First-principles data

LaCrAsO (P4/nmm, tetragonal)
functional: r2SCAN
u$_{rms}$ of O along c at 298 K: 0.097 angstrom
rms displacement of O perpendicular to c at 298 K: 0.077 angstrom

In$_5$S$_5$Br (Pmn2$_1$, orthorhombic)
functional: r2SCAN
root-mean-square displacement of indium atoms along a at 298 K: 0.141 angstrom
u$_{rms}$(In) along b at 298 K: 0.147 angstrom
u$_{rms}$ of In along c at 298 K: 0.147 angstrom
root-mean-square displacement of sulfur atoms along a at 298 K: 0.104 angstrom
u$_{rms}$(S) along b at 298 K: 0.119 angstrom
u$_{rms}$ of S along c at 298 K: 0.118 angstrom

Ba$_2$OTe (Cmcm, orthorhombic)
functional: r2SCAN+rVV10
root-mean-square displacement of tellurium atoms along a at 298 K: 0.103 angstrom
u$_{rms}$(Te) along b at 298 K: 0.113 angstrom
u$_{rms}$ of Te along c at 298 K: 0.140 angstrom

Ba4SeS3 (Cmmm)
functional: r2SCAN+rVV10
root-mean-square displacement of barium atoms along a at 298 K: 0.100 angstrom
u$_{rms}$(Ba) along b at 298 K: 0.100 angstrom
u$_{rms}$ of Ba along c at 298 K: 0.100 angstrom
root-mean-square displacement of selenium atoms along a at 298 K: 0.102 angstrom
u$_{rms}$(Se) along b at 298 K: 0.102 angstrom
u$_{rms}$ of Se along c at 298 K: 0.103 angstrom